Q: What does hybrid DFT (HSE06) give for the O_C-v_Si complex in 4H-silicon carbide (at the h site of C and the k site of Si, spin moment 2 μB in charge state 0 and 1 μB in charge state -1) (remark: such values missed their lab check)?
A: The photoluminescence linewidth at 0 K for recombination of a conduction-band electron with the defect in charge state 0 is 0.34 eV and the photoluminescence linewidth at 0 K for recombination of a valence-band hole with the defect in charge state -1 is 0.38 eV.

Q: What does transition-state theory on r2SCAN+rVV10 (no better than guessing on published processes) give for the initial uptake of HfCl4 after the inhibitor trichloro(propyl)silane (100 Pa; a layer with a one-molecule gap in each cell wherever it stays) on bare Cu(111) versus amorphous SiO2 with 4.1 OH per nm² (precursor at 10 Pa) (remark: this method missed its lab check on sticking probabilities; first steps on ideal surfaces, not a film's selectivity; one patch of a glass that a learned potential made; the limits are for a further step that takes 1 s or no time; the slab has a lower form; this approach missed its lab check on selectivity; uptake on Cu(111) is rough)?
A: The lower bound on the base-10 logarithm of the uptake rate on Cu(111) relative to SiO2 at 250 °C is -3.1 and the maximum log10 ratio of uptake rates, Cu(111) over SiO2, at 250 °C (upper bound) is 0.0.

Task: estimate the HSE06-D3(BJ)//r2SCAN+rVV10 result for the reaction F* + H* → HF(g) (recombinative desorption) at the two atoms of one dimer (Si-F and Ge-H) on otherwise passivated Si(001)-(2×1):H surface (periodic cell with a 2.36 nm² cross section) (remark: r2SCAN+rVV10 missed its lab check on barriers).
Answer: activation energy 2.51 eV, activation barrier for the reverse reaction, starting from the adsorbed products 0.07 eV and overall kinetic barrier (largest E_later − E_earlier over all pairs of states, counting desorption) 2.70 eV

Q: What does ωB97M-V//ωB97X-D3(BJ) give for the gas-phase dissociation GeHMeCl2 → GeHCl2 + CH3 (remark: not checked against measurements)?
A: The bond dissociation energy at 0 K is 3.37 eV.